{"compound": "Ti6Na2C3O6", "space_group": "C2/m", "method": "DFT-r2SCAN", "crystallographic density Dx [g/cm³]": 4.11, "signed distance to the hull of all other phases (positive above) [meV atom⁻¹]": 20, "cohesive energy Ec [eV atom⁻¹]": 6.37, "Fermi-level density of states [per eV per atom]": 0.22}
{"compound": "ordered Cs0.5Na0.5HfTa16Bi2", "space_group": "P4mm", "method": "r2SCAN+rVV10", "crystallographic density Dx [g/cm³]": 14.68, "signed distance to the hull of all other phases (positive above) [meV atom⁻¹]": 55, "cohesive energy Ec [eV atom⁻¹]": 7.33, "Fermi-level density of states [per eV per atom]": 1.09}